Simulation summary

crystal & symmetry & system & functional & remark & result \\
\hline
Ni2Nb & P6/mmm, no. 191 & using the MoNi2 cell parameters & r2SCAN & - & density of states within about 0.2 eV of the Fermi level 1.141 states/eV per atom; mean Fermi velocity 3.731 10⁵ m/s; largest spin moment on one atom 0.000 μB \\
MoVP & P-62m & on the lattice of NbVP & HSE06 & - & density of states within about 0.2 eV of the Fermi level 0.564 states/eV per atom \\
AgCd3Ba2Ge4 & C222, no. 21 & - & LDA & doubtful & density of states within about 0.2 eV of the Fermi level 0.203 states/eV per atom \\
AlV2C MAX phase & - & biaxial ε_∥ = -1%, (10-10) plane & LDA & - & density of states within about 0.2 eV of the Fermi level 0.554 states/eV per atom \\
HfPd2Zn & P63/mmc & - & LDA & - & density of states within about 0.2 eV of the Fermi level 0.504 states/eV per atom \\
FeCoScGe2 & I-4m2, no. 119 & biaxial ε_∥ = -2.25%, (001) plane & PBEsol & - & density of states within about 0.2 eV of the Fermi level 0.775 states/eV per atom; energy relative to the unstrained cell 10.85 meV/atom; mean in-plane stress, positive in tension -5.002 GPa \\
PbGeTe4 & I422, no. 97 & biaxial ε_∥ = -0.5%, (001) plane & PBEsol & - & density of states within about 0.2 eV of the Fermi level 0.231 states/eV per atom \\
ordered YTe0.5S0.5 & R-3m, no. 166 & - & PBEsol & - & density of states within about 0.2 eV of the Fermi level 0.363 states/eV per atom; mean Fermi velocity 3.864 10⁵ m/s; shear modulus (Hill average) 39.71 GPa; Young's modulus (Hill average) 102.5 GPa; elastic constant C11 129.9 GPa; elastic constant C12 51.87 GPa \\